- gas-phase EI fragmentation pathway SeO2F2 + e⁻ → SeOF2 + O⁺ + 2e⁻: B2GP-PLYP-D3(BJ)//ωB97X-D3(BJ) (remark: not checked against measurements) thermodynamic energy threshold E_thr at 0 K 15.69 eV